First-principles data

[r²SCAN on r²SCAN+rVV10 geometries] Ir(111) with one fcc-bound O atom per four top-layer Ir atoms (2×2 periodicity), Cl atom (bonded to Ti, and to Ir of the surface; one of 2 alike) of intact adsorbed TiCl4, surface coverage 0.98 nm⁻²: Q_Bader of Cl (ground state) = -0.47 e, Bader charge on core-ionised Cl, counting the hole's positive charge = 0.02 e, ΔN_Bader of the adsorbate (core-hole state minus ground state, overestimates charge transfer) = 0.61
[r²SCAN on r²SCAN+rVV10 geometries] Ru(0001) with a quarter monolayer of atomic oxygen adsorbed at hcp hollows in a (2×2) arrangement, Cl atom (bonded to Mo; one of 2 alike) of intact adsorbed MoOCl4, surface coverage 0.99 nm⁻² (remark: at best metastable, as a reacted form is lower): Q_Bader of Cl (ground state) = -0.47 e, Bader charge on core-ionised Cl, counting the hole's positive charge = 0.06 e, ΔN_Bader of the adsorbate (core-hole state minus ground state, overestimates charge transfer) = 0.72, range (max − min) of Cl 2p3/2 shifts over like atoms in the initial-state approximation = 0.07 eV
[r²SCAN on r²SCAN+rVV10 geometries] dried amorphous SiO2, with strained, exposed Si and 1.4 free OH per nm², Cl atom (in Cl3Hf; bonded to Hf; one of 3 alike) of reacted HfCl4 (split into Cl3Hf (on O) and Cl (on Si)), coverage 0.69 per nm² (remark: one small patch, and a learned potential made the glass; the surface is metastable, as it has a lower form; other products may be lower): Q_Bader of Cl (ground state) = -0.59 e, Bader charge on core-ionised Cl, counting the hole's positive charge = 0.12 e, ΔN_Bader of the adsorbate (core-hole state minus ground state, overestimates charge transfer) = 0.13, range (max − min) of Cl 2p3/2 shifts over like atoms in the initial-state approximation = 0.06 eV
[r²SCAN on r²SCAN+rVV10 geometries] amorphous Al2O3 with 7.2 OH per nm², Cl atom (in C3H7Cl2Si; bonded to Si; one of 2 alike) of reacted Si(nPr)Cl3 (split into C3H7Cl2Si (on O) and Cl (with no bond to the surface)), coverage 0.90 per nm² (remark: one small patch, and a learned potential made the glass; the surface is metastable, as it has a lower form; other products may be lower): Q_Bader of Cl (ground state) = -0.76 e, Bader charge on core-ionised Cl, counting the hole's positive charge = 0.02 e, ΔN_Bader of the adsorbate (core-hole state minus ground state, overestimates charge transfer) = 0.08
[r²SCAN on r²SCAN+rVV10 geometries] surface-hydroxylated m-HfO2(-111) (2.3 OH_t and 2.3 OH_br per nm²), Cl atom (bonded to Mo; one of 2 alike) of intact adsorbed MoOCl4, surface coverage 0.76 nm⁻² (remark: partly dissociated, with a bond stretched by over 18%; a bond of the surface opens; less sure, as electrons probably drifted into a level that the hole pulls down): Bader charge on core-ionised Cl, counting the hole's positive charge = 0.11 e, ΔN_Bader of the adsorbate (core-hole state minus ground state, overestimates charge transfer) = 0.32